First-principles data

orthorhombic TiSi2 (titanium disilicide) (#70), suspended (001)-oriented film, 2.98 nm in thickness,, 14-atomic-layer slab with an ordered overlayer of 5.1 F atoms per nm² adsorbed on its upper surface, axes chosen so that a < b < c | PBEsol on rescaled r²SCAN geometries | DOS at EF per conductor atom 0.396 states/(eV atom)